crystal  space group  theory  mean Bader basin volume (Ba) [Å³]  mean Bader basin volume (Au) [Å³]  mean Bader basin volume (Ga) [Å³]
BaAu4Ga  C2/m  DFT-r2SCAN  25.3  23.6  15.2